Calculated properties

gas-phase dissociative electron attachment e⁻ + RuCpMe(CO) → RuCp(CO)⁻ + CH3 / B2GP-PLYP-D3(BJ)//ωB97X-D3(BJ) (remark: not checked against measurements) / minimum energy thermochemically required for the reaction at 0 K: 1.21 eV
dissociative ionization of gas-phase Mo(O)H2 by electron impact to give Mo(O)H⁺ + H + 2e⁻ / PBE0-D3(BJ)//ωB97X-D3(BJ) (remark: not checked against measurements) / minimum energy thermochemically required for the reaction at 0 K: 10.80 eV
SiH2F* on W(110) / rev-vdW-DF2 (remark: this method missed its lab check) / ΔE_form with HF, SiH4 and H2 gases as the energy reference: -3.43 eV
model 3 of the polar SiO2/4H-SiC interfaces, C atom (bonded to 1 F at 1.43 Å and 3 Si at 1.88 to 1.90 Å; bonded to the added F; 0.8 Å into the 4H-SiC from the interface at the C face (000-1) of 4H-SiC) at a C dangling bond (backed by three Si) with added F (charge -2; 0.1 Å into the 4H-SiC from the interface at the C face (000-1) of 4H-SiC) in a stack / r2SCAN ΔSCF on HSE06 geometries (remark: atoms' shifts narrowly missed their lab check; one small model of the interface) / C 1s core-level shift (CLS) referenced to the same atom in the defect-free cell: 0.67 eV
Br⁻ formation from gas-phase MnBr⁻ by Mn atom loss / ωB97M-V//ωB97X-D3(BJ) (remark: not checked against measurements) / dissociation energy at 0 K: 1.05 eV
TiN(111)–orthorhombic Hf0.5Zr0.5O2–TiN(111) sandwich structure with its oxygen content raised by 5.6 atoms/nm², Ti atom (bonded to 3 N at 2.08 to 2.09 Å and 2 O at 2.17 to 2.29 Å; 3.5 Å from the defect's centre; in the electrode's outer plane that the polarization points towards) at F on O's site (2.0 Å into the orthorhombic Hf0.5Zr0.5O2 from the electrode's outer plane that the polarization points towards) in a stack / r2SCAN ΔSCF (remark: atoms' shifts narrowly missed their lab check; one small model of the interface; the oxide has a head-to-head domain wall) / Ti 2p3/2 BE (vs. E_F, calibrated to one measured line): 454.67 eV / Ti 2p CLS vs. the average BE in the defect-free electrode interior: -0.48 eV
tantalum [Im-3m, cubic], Ru impurity / RPBE on r2SCAN geometries (remark: the same calculation in r2SCAN missed its lab check; this route is in doubt) / activation energy for interstitial diffusion at equilibrium, referenced to the most stable site: 4.38 eV
gaseous WCl5(OMe2), name: pentachloro(dimethyl ether)tungsten / PBE0-D3(BJ)//ωB97X-D3(BJ) (remark: not checked against measurements) / vertical ionization energy: 8.12 eV / ionization energy (adiabatic): 7.95 eV / VEA: 2.84 eV / adiabatic electron affinity: 3.07 eV / VDE of the anion: 3.29 eV
wurtzite AlN doped with 41.7% Lu on the cation sites, zero pressure, one Al28Lu20N48 SQS / r²SCAN / static k value perpendicular to the c-axis at fixed strain: 9.63 / κ_33 (static, fixed strain): 12.50
aqueous In-Sb scission with HCl as the etching species (In(OH)2(H2O)-SbH2 cluster for InSb), pathway with the new ligand coordinating to the metal first, 3 additional explicit waters, preformed etchant complex at 1 mol/L / ωB97M-V/C-PCM//B3LYP-D4 (remark: this method missed its lab check; the change with temperature is unreliable; the metal has fewer neighbors than in many solids, so may react far more easily than its film; the metal may hold too few waters; ωB97M-V's barriers on metals are below measured ones) / log10 of the per-bond transition state theory rate in s⁻¹ at 80 °C with 1 M preformed etchant complex: -9.9
Cl substituting for Al at the Σ9 (221)[1-10] symmetric tilt grain boundary in CsCl-type NiAl, 4.06 solute atoms per nm² / r²SCAN (remark: a lower structure may exist) / d_min(Cl-Ni): 2.19 Å / d_min(Cl-Al): 2.45 Å / Bader partial charge on the Cl solute: -0.80 e / grain boundary expansion relative to the clean boundary, measured along the boundary normal: 0.23 Å
CH3 adsorbed on Al-terminated θ-CuAl2(001) precovered with 21.9 Cu per nm², 1.46 nm² cell / optB88-vdW//rev-vdW-DF2 (remark: the same calculation in rev-vdW-DF2 missed its lab check on clean surfaces; the surface itself rearranges; the layer rearranges into a lower form than its reference; the layer has a lower arrangement that the search missed; the layer is metastable) / adsorption energy, with more negative values meaning stronger binding: -1.19 eV / ΔE_ads relative to the clean surface (positive = weaker adsorption): 1.11 eV
tantalum carbide [Fm-3m, cubic], Li on the Ta site / r²SCAN (remark: not checked against measurements; may not be converged with the cell's size) / Li impurity formation energy, referenced to bulk Li and bulk Ta: 1.27 eV
reaction Si(CH3)(OC(CH3)(CHC(CH3)(O)))* → acac* + SiCH3* on Co(0001), acac: acetylacetonate / rev-vdW-DF2 (remark: not checked against measurements) / reaction energy for separately adsorbed reactants and products: 0.17 eV
gas-phase reaction AuMe(NMe3) → AuMe + NMe3 / ωB97M(2)//PBE0-D3(BJ) (remark: this method missed its lab check) / ΔH_diss(298 K) of the bond: 144.6 kJ mol⁻¹
CH3NH2(a) → CH3(a) + NH2(a) on the ruthenium (10-15) surface / r2SCAN+rVV10//rev-vdW-DF2 (remark: not checked against measurements) / reaction energy for separately adsorbed reactants and products: -1.05 eV
third transition state in the aqueous oxidation of the Ge-Sn bond of GeF3-SnH3 (a cluster model of GeSn) by peracetic acid, 3 further explicit waters, etchant at 1 mol/L, multistep oxidation; at this point: H transfer / ωB97M-V/SMD//B3LYP-D4 / IAO-derived charge of the germanium center: 0.98 e / IAO partial charge of the leaving tin atom: 1.06 e
Ag on Ta's site in amorphous Ta4N5, mean over sites / PBEsol on r2SCAN geometries (remark: not checked against measurements; a learned potential made the glass; some hops differ from the host atom's; only 1 site gave a value; sites were chosen for an easy hop of the host's atom) / ΔE_a vs Ta self-diffusion, vacancy hop (barrier difference − binding): 0.62 eV
Ce in place of Hf at the 180° domain wall on (010) in polar orthorhombic (Pca21) HfO2, with the tetragonal pattern reversed and the polar layers in register, which is locally Pbca, charge 0, defect at (0, 0, 0) of the non-polar parent's cell, one defect per 53 Å² of wall / r2SCAN+rVV10 / shortest cerium bond at the most stable domain-wall position: 2.13 Å / AIM charge of Ce (Bader partitioning) at its optimal site at the domain wall: 2.41 e / minimum Ce bond length in the lower-energy domain: 2.12 Å / Bader charge of Ce in its preferred domain: 2.41 e
amorphous Si3N4 with 4.3 NH2 and 4.3 NH per nm², reaction N-H* + Ru(tmm)(CO)3 → N-Ru(CO)3(tmm·H)* (Ru(tmm)(CO)3 = tricarbonyl(trimethylenemethane)ruthenium) at a full inhibitor layer of benzotriazole (bound by benzotriazole + NH2* → C6H4N3* + NH3; 3.4 per nm²), 1.16 nm² cell / optB88-vdW//r2SCAN+rVV10 (remark: not checked against measurements; a higher saddle may lie on the way; from a constrained structure, not a true saddle; its edge-sharing tetrahedra may be unusually reactive; one patch of a glass that a learned potential made; the slab has a lower form; the true top may be higher) / E_TS relative to the separated reactants: 2.08 eV / activation energy from the adsorbed state: 2.87 eV / shift of the transition-state energy by the inhibitor, inhibited less uninhibited surface, each at its best site: 1.95 eV
threefold-coordinated Si atom with one dangling bond and three O neighbours, near the interface between SiO2 and Si0.75Ge0.25(001) strained to the Si lattice, 3.6 Å into the amorphous SiO2 from interface 2, total charge 0, reaction: Si• + H2 → Si-H + H / RPBE (remark: one path at one site in one model; the same calculation in HSE06 missed its lab check) / ΔE‡ (forward): 0.57 eV
one Ga atom on free-standing monolayer h-BN with a single N vacancy, where it lands from above, in a periodic sheet of 71 atoms / HSE06+rVV10 on r2SCAN+rVV10 geometries / E_HOMO − E_vac (atom side): -4.69 eV / LUMO energy relative to the vacuum level on the atom's side: -2.36 eV
gaseous Ni(CO)3(py)⁺, doublet, cation of: tricarbonyl(pyridine)nickel / ωB97X-D3(BJ) / max. Hirshfeld spin population per carbonyl ligand: 0.03 / Hirshfeld spin population on the pyridine ligand: 0.04
a-InGaZnO (In:Ga:Zn = 1:2:1), In atom (neighbours O at 2.11, 2.15, 2.19, 2.23, 2.25 and 2.49 Å; nearest metal Ga at 3.20 Å; 4.5 Å from the defect) at an O vacancy holding one H (charge 0; as H on metal; the missing O was bonded to 1 In, 1 Ga and 1 Zn; nearest metals Ga at 1.8 Å, In at 2.1 Å, Zn at 2.5 Å, Ga at 2.9 Å and Zn at 3.1 Å) / r²SCAN (remark: a learned potential made the glass; it may ionize in a larger cell; this form is never the stable one in HSE06) / s-projected atomic spin population (PAW sphere): 0.008 electrons / p-orbital spin population in the atom's PAW sphere: 0.003 electrons / on-site d spin population (PAW sphere): 0.001 electrons